With r2SCAN, we obtain for henmilite Ca2Cu[B(OH)4]2(OH)4 (#2) an elastic constant C24 of 5.7 GPa, an elastic constant C25 of 3.9 GPa, an elastic constant C26 of 1.2 GPa, an elastic constant C34 of -8.3 GPa, an elastic constant C35 of 1.3 GPa and an elastic constant C36 of -3.1 GPa.
With r2SCAN+rVV10, we obtain for C16H12NiO12 (#2) an elastic constant C11 of 54.6 GPa, an elastic constant C12 of 21.4 GPa, an elastic constant C13 of 47.4 GPa, an elastic constant C22 of 32.7 GPa, an elastic constant C23 of 25.4 GPa and an elastic constant C33 of 94.8 GPa.
With r2SCAN, we obtain for ZrNb (Pmmn) an elastic constant C11 of 181 GPa, an elastic constant C12 of 98.3 GPa, an elastic constant C13 of 76.2 GPa, an elastic constant C22 of 162 GPa, an elastic constant C23 of 88.8 GPa and an elastic constant C33 of 185 GPa.
Calculations on TaNbSb4 (#8) with r2SCAN yield an elastic constant C46 of 9.7 GPa.
With r2SCAN, we obtain for Fe7Si (I4/mmm) an elastic constant C11 of 315 GPa, an elastic constant C12 of 57.7 GPa, an elastic constant C13 of 148 GPa, an elastic constant C33 of 217 GPa, an elastic constant C44 of 112 GPa and an elastic constant C66 of 37.1 GPa.
Calculations on Sc3Rh5 (Cmmm) with r2SCAN yield an elastic constant C44 of 87.5 GPa, an elastic constant C55 of 68.1 GPa and an elastic constant C66 of 84.3 GPa.
With r2SCAN, we obtain for Y4CuZn2Al (#166) an elastic constant C11 of 121 GPa, an elastic constant C12 of 46.2 GPa, an elastic constant C13 of 33.6 GPa, an elastic constant C33 of 134 GPa, an elastic constant C44 of 34.5 GPa and an elastic constant C14 of -12.0 GPa.
With r2SCAN, we obtain for Ca2Cu2Sn (#71) an elastic constant C44 of 22.9 GPa, an elastic constant C55 of 25.5 GPa and an elastic constant C66 of 54.2 GPa.
Calculations on Mn2(SO4)(OH)2 (#15) with r2SCAN+U yield an elastic constant C44 of 40.6 GPa, an elastic constant C55 of 34.2 GPa, an elastic constant C66 of 33.6 GPa, an elastic constant C15 of 6.4 GPa, an elastic constant C25 of -2.2 GPa and an elastic constant C35 of 16.3 GPa.
With r2SCAN, we obtain for La2ScPt4Zn3 (P-4m2) an elastic constant C11 of 140 GPa, an elastic constant C12 of 90.1 GPa, an elastic constant C13 of 98.6 GPa, an elastic constant C33 of 170 GPa, an elastic constant C44 of 23.7 GPa and an elastic constant C66 of 39.5 GPa.
Calculations on GaZr4N2S (#187) with r2SCAN yield an elastic constant C11 of 264 GPa, an elastic constant C12 of 116 GPa, an elastic constant C13 of 113 GPa, an elastic constant C33 of 280 GPa and an elastic constant C44 of 120 GPa.
With r2SCAN, we obtain for La4CoSn2 (#11) an elastic constant C11 of 67.4 GPa, an elastic constant C12 of 24.8 GPa, an elastic constant C13 of 40.2 GPa, an elastic constant C22 of 63.9 GPa, an elastic constant C23 of 26.6 GPa and an elastic constant C33 of 89.5 GPa.
Calculations on C14H12O5S (#2) with r2SCAN+rVV10 yield an elastic constant C11 of 20.5 GPa, an elastic constant C12 of 7.4 GPa, an elastic constant C13 of 7.5 GPa, an elastic constant C22 of 20.7 GPa, an elastic constant C23 of 2.8 GPa and an elastic constant C33 of 28.0 GPa.
With r2SCAN+U, we obtain for Ba7Fe7F34 (#12) an elastic constant C44 of 22.7 GPa, an elastic constant C55 of 21.1 GPa, an elastic constant C66 of 32.8 GPa, an elastic constant C15 of 1.9 GPa, an elastic constant C25 of 0.2 GPa and an elastic constant C35 of -1.7 GPa.
With r2SCAN, we obtain for In2WO6 (#58) an elastic constant C44 of 64.2 GPa, an elastic constant C55 of 44.4 GPa and an elastic constant C66 of 47.4 GPa.
With r2SCAN+rVV10, we obtain for C14H12ClN5 (P-1) an elastic constant C24 of -1.7 GPa, an elastic constant C25 of -0.5 GPa, an elastic constant C26 of -2.9 GPa, an elastic constant C34 of -5.8 GPa, an elastic constant C35 of 6.6 GPa and an elastic constant C36 of -4.1 GPa.